Computed values

1. 3C-carborundum (space group F-43m), substitutional Mg on the Si site (MgSi), 3C polytype, charge +1, spin 3/2, about Td symmetry, nucleus: Si with 4 C at 1.86 to 1.89 Å, 1.86 Å from the atom with the most spin, mean of 12 alike: DD-PBE0 on HSE06 geometries (remark: the isotropic part lacks core polarization) ²⁹Si isotropic hyperfine coupling constant 7.65 MHz, ²⁹Si anisotropic hyperfine parameter b (with A∥ = a + 2b) -0.42 MHz